Formula & System & Theory & Remark & 298 K enthalpy referenced to the isolated reactants [kJ/mol] \\
\hline
exit-channel complex of the protolysis ScHCl$_{2}$(g) + H$_{2}$(g) → ScH$_{2}$Cl(g) + HCl(g) & in the singlet electronic state & PBE0-D3(BJ)//ωB97X-D3(BJ) & not checked against measurements & 160.7 \\
reactant complex (RC) of the oxidative addition RuH$_{2}$(PF$_{3}$)$_{3}$(g) + NH$_{3}$(g) → RuH$_{3}$(NH$_{2}$)(PF$_{3}$)$_{3}$(g) & in the singlet electronic state & r2SCAN-D4//ωB97X-D3(BJ) & not checked against measurements & -138.7 \\
intermediate (IM) formed from NbF$_{5}$ and SiHCl en route to the insertion product Nb(SiHClF)F$_{4}$ in the gas phase & singlet, containing both reactant and product bonds, off the reaction pathway & PBE0-D3(BJ)//ωB97X-D3(BJ) & not checked against measurements & -86.2 \\
the reactant complex of the gas-phase protolysis RhCl3 + (CH3)3CNH2 → Rh((CH3)3CNH)Cl2 + HCl & singlet & PW6B95-D3(BJ)//ωB97X-D3(BJ) & not checked against measurements; a ground state's spin is unsure & -176.3 \\